DFT results

monoclinic TaMnTe2 (space group P2_1/c), 2D form, 2 monolayers by r2SCAN+D3(BJ) → vacuum work function 4.33 eV
monoclinic Ni3CuSn3 (space group Cm), (010) face, 6.1 Å thick film by HSE → vacuum work function 4.42 eV
Ti5NbAl6 (space group Immm), (001) surface, 17.8 Å film by r2SCAN+SOC → vacuum work function 4.04 eV
tetragonal Ba2O (space group P4/nmm), (100) face, 5.1 Å thick film by HSE → vacuum work function 2.15 eV
cubic HfRhNiSn (space group F-43m), (110) face, 9.0 Å thick film by HSE → vacuum work function 4.11 eV
Cu2SiS3, (010)-oriented film, ≈11-Å-thick layer with the outermost S substituted by Te, indices in the ordered crystal's lattice basis by TASK → vacuum work function 3.43 eV
tetragonal BaAl2Ge2 (space group I4/mmm), (101) face, 4.0 Å thick film by EV93 → vacuum work function 3.79 eV
Hf2AlB6 (space group P6/mmm), (10-10) surface, 4.6 Å film by HSE → vacuum work function 4.29 eV